DFT results

| Compound | Space group | Case | Method | Remark | Result |
|---|---|---|---|---|---|
| a-In₂O₃ | - | O atom (bonded to 3 In; to 4 In without the defect; 3.55 Å from the defect) at interstitial H (charge -1; as H on metal; nearest metals In at 1.8 Å, In at 2.2 Å, In at 2.8 Å, In at 3.4 Å and In at 3.5 Å) | HSE06 on r2SCAN geometries | such values missed their lab check; a learned potential made the glass; usually not the lowest form at this charge | nuclear quadrupole coupling constant C_Q of ¹⁷O 3.50 MHz |
| GaAs(100)-(2×2), ending in As-S pairs | - | surface Ga atom (bonded to 3 As and S; 1.5 Å below the surface's top heavy atom; one of 8 alike) | HSE06 ΔSCF on r2SCAN+rVV10 geometries | its lab check passed, but had no case like this | XPS chemical shift of Ga 2p3/2 from the substrate component 0.23 eV |
| SiHCl₃ on amorphous InGaZnO₄ with 6.9 OH/nm² | - | coverage 0.86 per nm², intact | HSE06-D3//r2SCAN+rVV10 | not checked against measurements; one small patch, and a learned potential made the glass; the surface is metastable, as it has a lower form; at best metastable, as a reacted form is lower in r2SCAN+rVV10; a bond of the surface opens | energy of adsorption, negative when adsorption is favorable -1.43 eV |
| Gd,Si-codoped polar orthorhombic (Pca2_1) Hf₀.₅Zr₀.₅O₂ with Gd on 12.5% and Si on 6.25% of the cation sites and compensating vacancies on 3.12% of the O sites | - | stress-free, one quasi-random Hf13Zr13Gd4Si2O62 cell, lowest unconstrained path found for polarization reversal in 32 formula units | HSE06 on r2SCAN+rVV10 geometries | a more distorted form of the stress-free polar phase is lower; 4f levels left out | calculated band gap E_g (at the transition state) 5.1 eV |
| In-doped, O-deficient tetragonal ZrO₂ (P42/nmc) with In on 6.25% of cation sites and compensating vacancies on 1.56% of O sites | - | stress-free, one quasi-random Zr30In2O63 cell | r2SCAN+rVV10 | - | average effective coordination number of In 6.2; average bond length of In 2.201 Å; average effective coordination number of Zr 6.7; average bond length of Zr 2.156 Å; average effective coordination number of O 3.4; average bond length of O 2.158 Å |
| Ga-Zn-O in the amorphous phase (Ga:Zn at. ratio 2:1) | - | O atom (bonded to 3 Ga; 2.91 Å from the defect) at an O vacancy holding one H (charge -1; as H on metal; the missing O was bonded to 2 Ga and 2 Zn; nearest metals Ga at 1.1 Å, Ga at 1.7 Å, Zn at 2.5 Å, Ga at 3.2 Å and Zn at 3.4 Å) | LAK on r2SCAN geometries | such values missed their lab check; a learned potential made the glass; metals trap two of the electrons, and in HSE06 such forms are almost never as stable as charge +1; includes a lasting rearrangement of the glass | nuclear quadrupole coupling constant C_Q of ¹⁷O 4.47 MHz |
| TaCl₅ on non-crystalline Si₃N₄ with surface densities of 4.3 NH₂ and 4.3 NH per nm² | - | coverage 0.86 per nm², intact | r2SCAN+rVV10 | not checked against measurements; one small patch, and a learned potential made the glass; the surface is metastable, as it has a lower form; a bond of the surface opens | energy of adsorption, negative when adsorption is favorable -1.99 eV |
| amorphous mixed oxide of indium, gallium and zinc in the atomic proportions 1:3:2 | - | O atom (bonded to 1 In and 3 Zn; 3.34 Å from the defect) at interstitial H (charge -1; as H on metal; nearest metals Zn at 1.7 Å, In at 1.8 Å, Ga at 2.8 Å, In at 3.2 Å and Zn at 3.2 Å) | DFT (r2SCAN) | such values missed their lab check; a learned potential made the glass; the structure isn't a minimum in HSE06; usually not the lowest form at this charge | nuclear quadrupole coupling constant C_Q of ¹⁷O 1.74 MHz; asymmetry parameter η of the electric field gradient tensor 0.80 |
| electron-impact dissociative attachment of SiHFClBr gas forming SiFClBr and H⁻ | - | - | PBE0-D3(BJ)//ωB97X-D3(BJ) | not checked against measurements | thermodynamic threshold energy at 0 K 3.15 eV |
| Cu2ScAl | Fm-3m | - | PBEsol + Boltzmann transport with electron-phonon scattering | the same calculation in r2SCAN missed its lab check | electron-phonon resistivity ρ_e-ph at T = 295 K 13.7 μΩ·cm; electron mean free path λ at 295 K, from the ρλ product and the phonon-limited resistivity 8.82 nm |
| monoclinic (P21/c) ZrO2 | - | clamped to the polar phase's (001) plane at +3% biaxial strain, in its own lowest orientation | r2SCAN+rVV10 | not checked against measurements | smallest of the three pseudocubic lattice parameters 5.113 Å; intermediate pseudocubic lattice constant 5.213 Å; longest edge of the pseudocubic cell 5.429 Å |
| decomposition of chemisorbed or physisorbed AlH(CH₃) to surface-bound Al(CH₃) and H on Al/Rh-terminated RhAl(110) | - | - | r2SCAN+rVV10//rev-vdW-DF2 | the same calculation in rev-vdW-DF2 missed its lab check; a bond is so stretched that an adsorbate may be little more than its pieces | activation energy (E_a) relative to the adsorbed reactant state 0.04 eV |
| vacancy-compensated Sc-doped Pca2₁ Hf₀.₅Zr₀.₅O₂, Sc on 6.25% of cation sites and vacancies on 1.56% of O sites | - | (001) film at 0% biaxial strain, one quasi-random Hf15Zr15Sc2O63 cell, lowest unconstrained path found for polarization reversal in 32 formula units | HSE06 on r2SCAN+rVV10 geometries | not checked against measurements; the path passes a structure below both polar states | energy barrier to polarisation reversal, ΔE_b 34.3 meV per formula unit |
| reaction 3 [Al(N(CH3)2)3]2(g) + Ru(tmm)(CO)3(g) → RuAl6(s) + 53/6 HN(CH3)2(g) + 55/6 CH3NCH2(g) + 4/3 CH3CCH(g) + 3 CO(g) + 1/2 H2(g) | - | tmm: trimethylenemethane | ωB97M(2) with measured sublimation enthalpies and rev-vdW-DF2's formation energy of the solid | the same calculation in ωB97M-V missed its lab check | reaction enthalpy ΔH at T = 298 K 23.37 eV |
| PtAl | P213 | free-standing 0.42 nm diameter [111] nanowire, 8 atoms per repeat, as Al4Pt4, 300 K, current along the wire | PBEsol + non-self-consistent spin-orbit coupling on rescaled r2SCAN geometries | not checked against measurements; partly reconstructed from the ideal cut | ballistic quantum conductance at ΔE_F = -0.2 eV 0.829 G₀; ballistic quantum conductance at ΔE_F = -0.1 eV 0.0946 G₀; ballistic quantum conductance at ΔE_F = +0.1 eV 0.0305 G₀; ballistic quantum conductance at ΔE_F = +0.2 eV 0.508 G₀ |
| trivalent Si center back-bonded to two Si atoms and one O atom near the Si(001)/HfO₂ interface | - | 0.4 Å into the Si from interface 1, the upper (001) face of Si against HfO2, total charge +1, reaction: among the atoms of Si-H + H in a bond of the channel, a step that breaks Si-H, Si-O and Si-H and forms Si-Si, Si-H, O-H and Hf-O | DFT (r2SCAN) | one path at one site in one model; not checked against measurements | reaction energy 0.88 eV |
| Si2ON2 | Cmc21 | C on Si's site, in the growth that favours it most, with chemical potentials relative to the elements of 0 eV for C and -1.69 eV for Si | r2SCAN with HSE06 band edges | an unsure finite-size correction; not checked against measurements | energy of formation for net charge -2 with the electron chemical potential at the VBM 15.00 eV |
| p(2×2) asymmetric-dimer reconstruction of clean Si(100) | - | surface Si atom (bonded to 4 Si; 1.0 Å below the adsorbate-free surface's top heavy atom; one of 2 alike) beside intact adsorbed SOCl2, coverage 0.85 per nm² | PBEsol ΔSCF on r2SCAN+rVV10 geometries | its lab check passed, but had no case like this; at best metastable, as a reacted form is lower; a bond of the surface opens | Si 2p3/2 XPS binding energy referred to the vacuum level of the surface before adsorption and calibrated to a single measured peak 104.54 eV; XPS chemical shift of Si 2p3/2 from the substrate component 0.20 eV |
| Ru(cyclo[CCHCHCHCH])* → Ru* + cyclo[CCHCHCHCH]* on Al-terminated RuAl(100) | - | - | harmonic transition-state theory on optB88-vdW//rev-vdW-DF2 | the same calculation in rev-vdW-DF2 missed its lab check on barriers; DFT didn't follow the whole path | log10 k_fwd (s⁻¹) at 200 °C 1.3; log10 k_fwd (s⁻¹) at 300 °C 3.4; log10 k_fwd (s⁻¹) at 400 °C 4.9; log₁₀(k_−1/s⁻¹), reverse step, per site with θ = 1 for each reacting adsorbate, T = 300 °C 8.7 |
| OH-terminated amorphous Ta₂O₅ (4.7 OH nm⁻²) | - | HfCl4 adsorbed on a full inhibitor layer of acetic acid (bound by AcOH + OH* → C2H3O2* + H2O; 3.9 per nm²), less one molecule per cell,, 1.27 nm² cell | rev-vdW-DF2//r2SCAN+rVV10 | not checked against measurements; one patch of a glass that a learned potential made; the slab has a lower form | energy change on adsorption of the intact molecule (negative if bound) -1.70 eV |
| bond scission of adsorbed SiCl₂N(CH₃)₂ that gives N(CH₃)₂* and SiCl₂* on the Si-terminated (101̄2) surface of TaSi₂ | - | - | optB88-vdW//rev-vdW-DF2 | the same calculation in rev-vdW-DF2 missed its lab check; the barrier may be far too high, as the path may not begin at the reactant's lowest pose | activation energy (E_a) relative to the adsorbed reactant state 0.89 eV |
| gas-phase reaction BHI⁻ → BH + I⁻ | - | - | ωB97M-V//ωB97X-D3(BJ) | not checked against measurements | energy change on dissociation at 0 K 0.97 eV |
| amorphous In-Ga-Zn oxide (In:Ga:Zn = 4:2:3) | - | Ga atom (bonded to 4 O; 3.03 Å from the defect) at an O vacancy holding two H (charge 0; as two H on metals; the missing O was bonded to 3 In; nearest metals In at 2.0 Å, In at 2.2 Å, In at 2.3 Å, Ga at 3.0 Å and Zn at 3.1 Å) | HSE06 on r2SCAN geometries | such values missed their lab check; a learned potential made the glass | ⁷¹Ga quadrupole coupling constant (C_Q) 8.3 MHz |
| the gas-phase reaction In(OEt)3 + H2O → In(OH)(OEt)2 + EtOH | - | - | CCSD(T)//PBE0-D3(BJ) | not checked against measurements; the saddle lies below the separated products; the reactants first form a complex; the barrier from the reactants' complex may be much higher | apparent enthalpy barrier of the single step at 298 K, relative to infinitely separated reactants -50.7 kJ/mol |